First-principles data

formula & functional & result \\
\hline
hydrogen diffusing through the Si⁰-Si³⁺-O linkage (entry 52, Si-Si distance 2.31 Å, Si-O-Si bond angle 146°) in model H of the SiO$_{2}$/Si(110) interface with total charge +1 and +1.0% applied strain & r²SCAN (VASP, relaxed) & formation energy referenced to the atom in crystalline Si and the host in the same charge state -1.38 eV; energy after the jump minus energy before 0.339 eV \\
a Σ3(112) grain boundary in Mo with its roomy atom taken out and its tight atom taken out, in a 3-fold cell & PET-MAD (a learned potential) & GB segregation energy E$_{seg}$ per defect -0.143 eV; grain boundary energy 2.78 J m-2; GB expansion e$_{GB}$ 0.648 Å \\
As for Si in plane 2 (site 3, with 2 Ge and 2 Si as neighbours) at a contact of amorphous Ti0.50(Si,Ge)0.50 on Si0.5Ge0.5, wide sample 6 & r²SCAN (VASP, relaxed) & segregation energy relative to the bulk -0.756 eV; ΔΦ$_{Bn}$ -0.199 eV; added volume ΔV from the dopant 3.72 Å^3 \\
Σ13(510) copper grain boundary in its second structural variant & LDA (SIESTA, on a learned potential's structure, single-ζ) & specific GB resistivity γ 0.1431 fΩ m² \\